Simulation summary

At the PBEsol level, B8 MgTe ((0001) biaxial strain, ε = +1.5%) shows an E_strain of 3.600 meV atom⁻¹ and a mean in-plane stress σ_∥ (positive = tensile) of 1.460 GPa.

At the r2SCAN level, rutile SnO2 in P42/mnm ((110) biaxial strain, ε = -2%) shows an E_strain of 18.46 meV atom⁻¹ and a mean in-plane stress σ_∥ (positive = tensile) of -12.21 GPa.

At the PET-OMAD-S (machine-learned potential) level, Sc2InN3 in Immm (+2% uniaxial strain along [100]) shows an E_strain of 4.643 meV atom⁻¹ and a tension-positive uniaxial stress of 6.342 GPa.

According to PBEsol, Ga2In5Sb3As4 in R3m (-3.6% [0001] uniaxial strain, lateral dimensions fixed) has an E_strain of 12.06 meV atom⁻¹ and a tension-positive uniaxial stress of -3.738 GPa.

At the PBEsol level, Al2GaAs3 in P3m1 (+2% equibiaxial strain in (10-10), other strain components zero) shows an E_strain of 9.247 meV atom⁻¹ and a mean in-plane stress σ_∥ (positive = tensile) of 3.176 GPa.

At the PBEsol level, Al2InN3 in P3m1 (ε_[0001] = -2%, uniaxial) shows an E_strain of 5.268 meV atom⁻¹ and a tension-positive uniaxial stress of -6.841 GPa.

At the PET-OMAD-S+D3(BJ) (machine-learned potential) level, Ga3InTe3S in P3m1 ((0001) biaxial strain, ε = -1%) shows an E_strain of 1.615 meV atom⁻¹ and a mean in-plane stress σ_∥ (positive = tensile) of -0.968 GPa.

At the r2SCAN level, GeTe2 in Pbcn (sheared by +2.25% between the [100] and [001] axes) shows an E_strain of 1.184 meV atom⁻¹ and a shearing stress of 0.547 GPa.

According to r2SCAN, AlZnBO4 in I-4 ((001) biaxial strain, ε = -0.8%) has an E_strain of 0.802 meV atom⁻¹ and a mean in-plane stress σ_∥ (positive = tensile) of -1.583 GPa.

According to LDA, BaCaAs2 in P-6m2 (+1% uniaxial strain along [1-100]) has an E_strain of 0.538 meV atom⁻¹ and a tension-positive uniaxial stress of 0.591 GPa.

According to PBEsol, SnSiO4 in I-4 ((001) biaxial strain, ε = +4.5%) has an E_strain of 5.161 meV atom⁻¹ and a mean in-plane stress σ_∥ (positive = tensile) of 1.240 GPa.

At the SevenNet-0 (machine-learned potential) level, chalcopyrite ZnGeP2 in I-42d (-0.5% biaxial strain in the (110) plane) shows an E_strain of 0.329 meV atom⁻¹ and a mean in-plane stress σ_∥ (positive = tensile) of -0.513 GPa.

According to r2SCAN, ZnSiN2 in I-42d ((110) biaxial strain, ε = +3%) has an E_strain of 25.05 meV atom⁻¹ and a mean in-plane stress σ_∥ (positive = tensile) of 12.61 GPa.

At the r2SCAN level, Ge5Si3 in Pm ((001) biaxial strain, ε = +3.6%) shows an E_strain of 32.02 meV atom⁻¹ and a mean in-plane stress σ_∥ (positive = tensile) of 6.157 GPa.

At the LDA level, Sn3S4Se2 in C2/m (ε_[010] = -4.5%, uniaxial) shows an E_strain of 18.54 meV atom⁻¹ and a tension-positive uniaxial stress of -6.036 GPa.

At the PET-OMat-S (machine-learned potential) level, Ga3In2NAs4 in R3m ((0001) biaxial strain, ε = +1%) shows an E_strain of 1.926 meV atom⁻¹ and a mean in-plane stress σ_∥ (positive = tensile) of 1.285 GPa.

At the PET-MAD-S 1.6 (machine-learned potential) level, CsFrAt2 in P4/mmm ((001) biaxial strain, ε = -0.8%) shows an E_strain of 0.401 meV atom⁻¹ and a mean in-plane stress σ_∥ (positive = tensile) of -0.136 GPa.

At the r2SCAN level, SnGeSi in C2/m ((100) biaxial strain, ε = -1.6%) shows an E_strain of 6.196 meV atom⁻¹ and a mean in-plane stress σ_∥ (positive = tensile) of -2.478 GPa.

At the r2SCAN level, Al2BP3 in Imm2 ((001) biaxial strain, ε = +0.75%) shows an E_strain of 1.096 meV atom⁻¹ and a mean in-plane stress σ_∥ (positive = tensile) of 1.379 GPa.

At the PET-OMAD-S (machine-learned potential) level, GaZn2Ca3 in P4/mmm ((100) biaxial strain, ε = -1%) shows an E_strain of 0.770 meV atom⁻¹ and a mean in-plane stress σ_∥ (positive = tensile) of -0.526 GPa.

At the PBEsol level, In2P2S2Te5Se in P1 (ε_[010] = +1%, uniaxial) shows an E_strain of 0.193 meV atom⁻¹ and a tension-positive uniaxial stress of 0.200 GPa.

At the MEAM (force field) level, wurtzite AlN ((11-20) biaxial strain, ε = -1.6%) shows an E_strain of 3.406 meV atom⁻¹ and a mean in-plane stress σ_∥ (positive = tensile) of -2.689 GPa.

At the PBEsol+U level, Cu3N in Pm-3m (+2.4% biaxial strain in the (110) plane) shows an E_strain of 7.464 meV atom⁻¹ and a mean in-plane stress σ_∥ (positive = tensile) of 3.521 GPa.

According to TPSS, Al5P4Sb in I-4 ((001) biaxial strain, ε = -4.5%) has an E_strain of 36.35 meV atom⁻¹ and a mean in-plane stress σ_∥ (positive = tensile) of -6.088 GPa.